clean p(2×2)-reconstructed Si(100) surface with asymmetric (buckled) dimers after uptake of 13.5 H atoms/nm², reaction 1/2 H2(g) → H(surface), surface area of 1.18 nm² per cell; RPBE//r2SCAN+rVV10 (remark: r2SCAN+rVV10 missed its lab check on metals; a rebuilt layer, which a real surface needn't reach); mean differential reaction energy over the range from zero to this coverage -0.40 eV; average reaction energy from 10.2 per nm² to this coverage 0.12 eV
hydroxylated monoclinic HfO$_2$($\bar{1}$11), with 2.3 terminal OH and 2.3 bridging OH per nm², after replacing 3.1 OH per nm² by Cl, reaction OH(surface) + 1/2 Cl2(g) → Cl(surface) + 1/2 O2(g) + 1/2 H2(g), surface area of 1.31 nm² per cell; r2SCAN+rVV10 (remark: not checked against measurements); mean differential reaction energy over the range from zero to this coverage 1.11 eV
initially bare Al(111), after adsorbing 1.2 Cl per nm², reaction HCl(g) → Cl(surface) + 1/2 H2(g), 0.83 nm² cell; r2SCAN+rVV10 (remark: this method missed its lab check); mean differential reaction energy over the range from zero to this coverage -1.27 eV
H-covered Cu(110) at a coverage of 11.2 H atoms/nm², starting from the clean surface, reaction 1/2 H2(g) → H(surface), surface area of 0.72 nm² per cell; r2SCAN+rVV10 (remark: this method missed its lab check); mean differential reaction energy over the range from zero to this coverage -0.31 eV; average reaction energy from 8.4 per nm² to this coverage -0.34 eV
AlN(0001), with NH2 on three in four of the top Al atoms and NH3 on the rest, after replacing 9.0 NH2 per nm² by Br, reaction NH2(surface) + HBr(g) → Br(surface) + NH3(g), 1.00 nm² cell; RPBE//r2SCAN+rVV10 (remark: not checked against measurements; a rebuilt layer, which a real surface needn't reach; the polar slab has an unscreened field); mean differential reaction energy over the range from zero to this coverage -0.52 eV; average reaction energy from 6.0 per nm² to this coverage -0.29 eV
rearranged F-containing amorphous Al$_2$O$_3$ after adsorption of 1.8 HF/nm², reaction HF(g) → HF(surface, split or whole), surface area of 1.11 nm² per cell; RPBE//r2SCAN+rVV10 (remark: not checked against measurements; a rebuilt layer, which a real surface needn't reach; one patch of a glass that a learned potential made); mean differential reaction energy over the range from zero to this coverage -1.06 eV; average reaction energy from 0.9 per nm² to this coverage -0.86 eV
Br-covered NiAl(110) at a coverage of 17.3 Br atoms/nm², starting from the clean surface, reaction HBr(g) → Br(surface) + 1/2 H2(g), surface area of 0.92 nm² per cell; RPBE//r2SCAN+rVV10 (remark: r2SCAN+rVV10 missed its lab check; a rebuilt layer, which a real surface needn't reach); mean differential reaction energy over the range from zero to this coverage -0.34 eV
fluorinated MgO(111), with 13.1 bridging F per nm², after replacing 2.2 O per nm² by 2 F each, reaction O(surface) + F2(g) → 2 F(surface) + 1/2 O2(g), 0.92 nm² cell; r2SCAN+rVV10 (remark: not checked against measurements; a rebuilt layer, which a real surface needn't reach); mean differential reaction energy over the range from zero to this coverage -3.95 eV